DFT results

single sodium atom on free-standing graphene with a C monovacancy under a 2% biaxial tensile strain
functional: RPBE on r2SCAN+rVV10 geometries
remark: the same calculation in r2SCAN+rVV10 missed its lab check; the saddle is unconfirmed
energy relative to an adatom on the pristine sheet (at the transition state for passing through): 3.92 eV

isolated S atom on unsupported graphene with a DV defect
functional: RPBE-D3(0) on r2SCAN+rVV10 geometries
remark: barely checked against measurements
energy relative to an adatom on the pristine sheet (at its deepest site): -4.45 eV